At the r²SCAN level, AgIn6Sb in #123 shows a density of states within about 0.2 eV of the Fermi level of 0.434 states/eV per atom.
At the r²SCAN level, Ca5Bi2O2 in P4/mmm (+1.2% biaxial strain in the (001) plane) shows a median energy of the optical transitions of 4.086 eV, an energy relative to the unstrained cell of 2.556 meV/atom and a mean in-plane stress, positive in tension of 1.528 GPa.
At the r²SCAN+SOC level, Zr3TiC2Sn2 in #156 (+3.6% [11-20] uniaxial strain, lateral dimensions fixed) shows a computed band gap of 0.0 eV.
According to evGW0@r²SCAN, In7GaSe4S4 in #156 (biaxially strained by +3% in the (0001) plane, cell otherwise fixed) has a computed band gap of 1.1 eV.
According to GGA-PBEsol, ordered Si0.5Ge0.5 in #119 has a density of states within about 0.2 eV of the Fermi level of 0.356 states/eV per atom and a mean Fermi velocity of 13.30 10⁵ m/s.
At the SCAN+rVV10 level, MoFe2Ni5 in #139 (remark: doubtful) shows a net moment of 0.7 μB/atom.
At the HSE level, Mg2PtAl in P63/mmc shows a computed band gap of 0.0 eV.
According to DD-r²SCANH, BaMg2Si2O7 in C2/c (-2% uniaxial strain along [100]) has a computed smallest direct gap of 8.748 eV.